ωB97X-D3(BJ) predicts that the reactant complex of the gas-phase abstraction Si(CH3)3(N(CH3)2) + O → Si(CH3)3(N(CH2)(CH3)) + OH (triplet electronic state) has a C-H distance (bond that the reaction breaks) of 1.10 Å, a C-H Mayer bond order (bond that the reaction breaks) of 0.95, a O-H distance (bond that the reaction forms) of 2.78 Å and a O-H Mayer bond order (bond that the reaction forms) of 0.00.
ωB97X-D3(BJ) predicts that the gas-phase abstraction step [Ni(dmap)2] + CH<sub>3</sub> → [Ni(CH<sub>3</sub>N(CH<sub>3</sub>)CH<sub>2</sub>C(CH<sub>3</sub>)O)(dmap)] + CH<sub>4</sub> (dmap: 1-dimethylamino-2-propoxide) has a C-H distance (reacting bond in the first reactant) of 1.12 Å, a C-H Mayer bond order (reacting bond in the first reactant) of 0.91, a Hirshfeld charge on the Ni in the first reactant of 0.17 e and a Hirshfeld charge on the C at the reaction site in the first reactant of 0.00 e.
ωB97X-D3(BJ) predicts that the transition state of the gas-phase abstraction Co(EtCp)2 + CH3 → Co(cyclo[C(CH2CH2)CHCHCHCH])(EtCp) + CH4 (triplet PES) has a C-H distance (breaking bond) of 1.32 Å, a C-H Mayer bond order (breaking bond) of 0.53, a C-H distance (forming bond) of 1.37 Å and a C-H Mayer bond order (forming bond) of 0.53.
ωB97X-D3(BJ) predicts that the abstraction reaction Cl + Ir(Me-amd)(CO)<sub>2</sub> → HCl + Ir(CH<sub>3</sub>NC(CH<sub>3</sub>)NCH<sub>2</sub>)(CO)<sub>2</sub> (gas phase) (Me-amd: N,N'-dimethylacetamidinate) has a C-H distance (reacting bond in the first reactant) of 1.10 Å, a C-H Mayer bond order (reacting bond in the first reactant) of 0.95, a Hirshfeld charge on the Ir in the first reactant of 0.06 e and a Hirshfeld charge on the C at the reaction site in the first reactant of -0.07 e.
ωB97X-D3(BJ) predicts that the TS for gas-phase activation of CH<sub>4</sub> by Pt(CH<sub>2</sub>CHCH<sub>2</sub>)<sub>2</sub> via oxidative addition to form PtH(CH<sub>2</sub>CHCH<sub>2</sub>)<sub>2</sub>(CH<sub>3</sub>) (via the spin-singlet route) has a C-H distance (breaking bond) of 1.54 Å, a C-H Mayer bond order (breaking bond) of 0.43, a Pt-C distance (forming bond) of 2.22 Å, a Pt-C Mayer bond order (forming bond) of 0.56, a Pt-H distance (forming bond) of 1.60 Å and a Pt-H Mayer bond order (forming bond) of 0.57.
ωB97X-D3(BJ) predicts that the product complex of the gas-phase abstraction Cu(acac)2 + O → Cu(CH3C(O)CHC(CH2)O)(acac) + OH (quartet; acac: acetylacetonate) has a C-H distance (bond that the reaction breaks) of 3.60 Å, a C-H Mayer bond order (bond that the reaction breaks) of 0.00, a O-H distance (bond that the reaction forms) of 0.99 Å and a O-H Mayer bond order (bond that the reaction forms) of 0.95.